First-principles data

According to r2SCAN+rVV10 shifted to the HSE06 gap, RbGeI3 (Pm-3m) has a 589 nm absorption coefficient due to k-conserving transitions of 31 per μm and a theoretical maximum power conversion efficiency of a 0.5 μm thick solar cell from direct absorption of 19.3 %. According to r2SCAN+U shifted to the HSE06 gap, MnCe2O4 (Fd-3m) has a 589 nm absorption coefficient due to k-conserving transitions of 1.7 per μm and a theoretical maximum power conversion efficiency of a 0.5 μm thick solar cell from direct absorption of 22.1 %. According to r2SCAN shifted to the HSE06 gap, Rb2InPuO6 (Fm-3m) has a 589 nm absorption coefficient due to k-conserving transitions of 0.00 per μm and a theoretical maximum power conversion efficiency of a 0.5 μm thick solar cell from direct absorption of 7.6 %. At the r2SCAN shifted to the HSE06 gap level, FeBe4Si (F-43m) shows a 589 nm absorption coefficient due to k-conserving transitions of 32 per μm and a theoretical maximum power conversion efficiency of a 0.5 μm thick solar cell from direct absorption of 27.8 %. At the r2SCAN+rVV10 shifted to the HSE06 gap level, N2H8PtI6 (Fm-3m) shows a 589 nm absorption coefficient due to k-conserving transitions of 12 per μm and a theoretical maximum power conversion efficiency of a 0.5 μm thick solar cell from direct absorption of 13.8 %. At the r2SCAN shifted to the HSE06 gap + spin-orbit coupling level, CsCl-type TlI shows a 589 nm absorption coefficient due to k-conserving transitions of 0.00 per μm and a theoretical maximum power conversion efficiency of a 0.5 μm thick solar cell from direct absorption of 9.1 %. At the r2SCAN shifted to the HSE06 gap level, SnN2 (Pa-3) shows a 589 nm absorption coefficient due to k-conserving transitions of 0.00 per μm and a theoretical maximum power conversion efficiency of a 0.5 μm thick solar cell from direct absorption of 8.7 %. According to r2SCAN shifted to the HSE06 gap, SnTlSrNa (F-43m) has a 589 nm absorption coefficient due to k-conserving transitions of 88 per μm and a theoretical maximum power conversion efficiency of a 0.5 μm thick solar cell from direct absorption of 7.3 %. At the r2SCAN shifted to the HSE06 gap level, Pt2Y2S7 (Fd-3m) shows a 589 nm absorption coefficient due to k-conserving transitions of 15 per μm and a theoretical maximum power conversion efficiency of a 0.5 μm thick solar cell from direct absorption of 27.5 %. At the r2SCAN shifted to the HSE06 gap level, half-Heusler IrTaGe shows a 589 nm absorption coefficient due to k-conserving transitions of 0.00 per μm and a theoretical maximum power conversion efficiency of a 0.5 μm thick solar cell from direct absorption of 7.5 %. At the r2SCAN shifted to the HSE06 gap level, InNaRb2H6 (Fm-3m) shows a 589 nm absorption coefficient due to k-conserving transitions of 0.00 per μm and a theoretical maximum power conversion efficiency of a 0.5 μm thick solar cell from direct absorption of 0.6 %. At the r2SCAN shifted to the HSE06 gap level, SnIrMgSc (F-43m) shows a 589 nm absorption coefficient due to k-conserving transitions of 35 per μm and a theoretical maximum power conversion efficiency of a 0.5 μm thick solar cell from direct absorption of 21.0 %. At the r2SCAN shifted to the HSE06 gap level, RuGaBa2O6 (Fm-3m) shows a 589 nm absorption coefficient due to k-conserving transitions of 0.00 per μm and a theoretical maximum power conversion efficiency of a 0.5 μm thick solar cell from direct absorption of 7.6 %. According to r2SCAN shifted to the HSE06 gap, AlIrFeHf (F-43m) has a 589 nm absorption coefficient due to k-conserving transitions of 28 per μm and a theoretical maximum power conversion efficiency of a 0.5 μm thick solar cell from direct absorption of 31.0 %. According to r2SCAN shifted to the HSE06 gap, SnRuMnTa (F-43m) has a 589 nm absorption coefficient due to k-conserving transitions of 8.0 per μm and a theoretical maximum power conversion efficiency of a 0.5 μm thick solar cell from direct absorption of 9.7 %. According to r2SCAN shifted to the HSE06 gap, GaCuRhNb (F-43m) has a 589 nm absorption coefficient due to k-conserving transitions of 100 per μm and a theoretical maximum power conversion efficiency of a 0.5 μm thick solar cell from direct absorption of 7.8 %. At the r2SCAN+rVV10 shifted to the HSE06 gap level, MnBi2S4 (Fd-3m) shows a 589 nm absorption coefficient due to k-conserving transitions of 0.00 per μm and a theoretical maximum power conversion efficiency of a 0.5 μm thick solar cell from direct absorption of 7.8 %. According to r2SCAN+rVV10 shifted to the HSE06 gap, MnY2Se4 (Fd-3m) has a 589 nm absorption coefficient due to k-conserving transitions of 0.25 per μm and a theoretical maximum power conversion efficiency of a 0.5 μm thick solar cell from direct absorption of 10.3 %. According to r2SCAN shifted to the HSE06 gap, half-Heusler IrHfSb has a 589 nm absorption coefficient due to k-conserving transitions of 4.4 per μm and a theoretical maximum power conversion efficiency of a 0.5 μm thick solar cell from direct absorption of 27.1 %. According to r2SCAN shifted to the HSE06 gap + spin-orbit coupling, KBaHgBi (F-43m) has a 589 nm absorption coefficient due to k-conserving transitions of 66 per μm and a theoretical maximum power conversion efficiency of a 0.5 μm thick solar cell from direct absorption of 24.0 %. According to r2SCAN+rVV10 shifted to the HSE06 gap, VAu3Se4 (P-43m) has a 589 nm absorption coefficient due to k-conserving transitions of 9.3 per μm and a theoretical maximum power conversion efficiency of a 0.5 μm thick solar cell from direct absorption of 21.8 %. At the r2SCAN shifted to the HSE06 gap level, Ca3PN (Pm-3m) shows a 589 nm absorption coefficient due to k-conserving transitions of 3.2 per μm and a theoretical maximum power conversion efficiency of a 0.5 μm thick solar cell from direct absorption of 27.5 %. According to r2SCAN+rVV10 shifted to the HSE06 gap, zinc-blende CdSe (F-43m) has a 589 nm absorption coefficient due to k-conserving transitions of 5.6 per μm and a theoretical maximum power conversion efficiency of a 0.5 μm thick solar cell from direct absorption of 30.4 %. At the r2SCAN shifted to the HSE06 gap + spin-orbit coupling level, Fr2PoBr6 (Fm-3m) shows a 589 nm absorption coefficient due to k-conserving transitions of 0.00 per μm and a theoretical maximum power conversion efficiency of a 0.5 μm thick solar cell from direct absorption of 10.3 %.